Computed values

- H2S adsorbed on bare Ti(0001), coverage 0.84 per nm², intact: r2SCAN+rVV10 (remark: the slab's magnetism is unchecked; the slab's magnetism is probably much exaggerated; at best metastable, as a reacted form is lower in r2SCAN+rVV10) work function change upon adsorption -0.40 eV, modulus of the adsorbate's Hirshfeld-projected spin magnetic moment 0.13 μB
- CH4 adsorbed on bare Al(111), coverage 0.91 per nm², intact: r2SCAN+rVV10 work function change upon adsorption -0.05 eV
- Si2H6/c-TaN(100), clean surface, distorted, 0.65 intact molecules per nm²: r2SCAN+rVV10 (remark: distant slab atoms move, so it may depend on the cell's size; the thin slab distorts; the surface is metastable, as it has a lower form; at best metastable, as a reacted form is lower in r2SCAN+rVV10) work function change upon adsorption 0.11 eV
- adsorbed Si2H6 on clean TiN(100), 0.86 intact molecules per nm²: r2SCAN+rVV10 work function change upon adsorption 0.27 eV
- Al(Me-amd) adsorbed on Al/Sc-terminated Al3Sc(111), Me-amd: N,N'-dimethylacetamidinate: rev-vdW-DF2 adsorption-induced work function change at a coverage of one adsorbate per 1.16 nm² -1.19 eV, upper end of the adsorbate's harmonic vibrational spectrum 3086 cm⁻¹